Computed values

Compound; Space group; System; Method; Result
C12H12Br4O2; C2/c; -; r²SCAN+rVV10; elastic modulus c46 -1.1 GPa
Sc3O2Se2; C2/m; -; r²SCAN; "R(450 nm) 19 %; R(550 nm) 12 %; R(633 nm) 11 %; R(650 nm) 11 %"
Na2PuO4; Pbam; -; r²SCAN shifted to the HSE06 gap; "calculated energy difference ΔE (absorption onset minus band gap) 0.00 eV; optical absorption edge at 10 μm⁻¹ (direct transitions only) 2.54 eV; α_direct at λ = 589 nm 0.00 per μm; ideal solar cell efficiency η (thickness L = 0.5 μm, direct absorption) 11.3 %"
Zr3Co2IrGa3; P-62m; -; r²SCAN; "R(450 nm) 53 %; R(550 nm) 56 %; R(633 nm) 54 %; R(650 nm) 54 %"
CaCuSbSe3; P21/m; -; r²SCAN; "electron DOS effective mass 0.81 m_0; effective DOS Nc (T = 300 K) 1.8e+19 per cm³; energy separation between the two lowest conduction bands 0.37 eV; effective mass of a hole (m*h) 1.2 m_0; hole density-of-states effective mass 4.8 m_0; effective valence band density of states (300 K) 2.6e+20 per cm³"
Ca5Mn3Cl16; Cm; -; r²SCAN+U+rVV10; heat of formation -2.29 eV/atom
Na2RuOsO6; P21/c; -; r²SCAN; "T_Curie 465 K; mean-field ordering temperature 615 K; paramagnetic Curie–Weiss temperature -616 K; width of the magnon spectrum 197 meV"
(NH4)2Nd2(CO3)(C2O4)3·2H2O; P-1; -; r²SCAN+rVV10; energy spacing of the two uppermost valence bands 0.18 eV
Ag3OsBr2F6; C2/m; 189Os Mössbauer parameters; r²SCAN; δ(Os) relative to the ¹⁸⁹Ir source 0.29 mm/s
Pd2Au3Zn; P-1; -; r²SCAN; worst-axis ρ0λ 13.5 ×10⁻¹⁶ Ω m²
CaLaAgTe3; P21/m; -; HSE; calculated Eg 1.25 eV
Y2BiAs; P63/mmc; -; r²SCAN+rVV10; "ε2 at 3 eV excluding the intraband (Drude) term 15; ε2 at 5 eV excluding the intraband (Drude) term 8.7"